DFT results

Task: estimate the transition-state theory on ωB97M-V//r2SCAN+rVV10 result for aniline adsorbed on β-Si$_{3}$N$_{4}$(0001) with a mixed termination of Si-H at 6.0 nm⁻² and NH at 6.0 nm⁻² (1.50 nm² supercell, gas pressure 10 Pa) (remark: not checked against measurements).
Answer: log10 of the equilibrium fractional coverage by the intact molecule at 250 °C, ignoring reactions -6.8

Q: What does transition-state theory on r2SCAN+rVV10 give for MoO2Br2 adsorbed on a full inhibitor layer of (dimethylamino)trimethylsilane (bound by SiMe3(NMe2) + H* → SiC3H9* + C2H7N; 2.8 per nm²), less one molecule per cell, on a-SiO$_{2}$ (4.1 OH/nm²) (1.45 nm² supercell, gas pressure 10 Pa) (remark: not checked against measurements; one patch of a glass that a learned potential made; the slab has a lower form; with estimated vibrations)?
A: The log10 of the equilibrium fractional coverage by the intact molecule at 400 °C, ignoring reactions is -9.9.

Q: What does transition-state theory on optB88-vdW//r2SCAN+rVV10 give for bis(ethylbenzene)molybdenum adsorbed on a full inhibitor layer of bis(dimethylamino)dimethylsilane (bound by SiMe2(NMe2)2 → SiC4H12N* + C2H6N*; 1.3 per nm²), less one molecule per cell, on bare tungsten(110) (1.48 nm² supercell, gas pressure 10 Pa) (remark: not checked against measurements; a structure isn't fully relaxed; crowded by its periodic images; with estimated vibrations)?
A: The log10 of the equilibrium fractional coverage by the intact molecule at 250 °C, ignoring reactions is 0.0.

Q: What does transition-state theory on optB88-vdW//r2SCAN+rVV10 give for dicarbonyl(cyclopentadienyl)(ethyl)ruthenium adsorbed on a full inhibitor layer of acetylacetone (enol) (bound by Hacac → C5H7O2* + ½ H2; 2.5 per nm²), less one molecule per cell, on bare ruthenium(0001) (1.57 nm² supercell, gas pressure 10 Pa) (remark: not checked against measurements; it binds more strongly between the inhibitors; rates may be too high at low temperature; with estimated vibrations)?
A: The log10 of the equilibrium fractional coverage by the intact molecule at 250 °C, ignoring reactions is -5.3.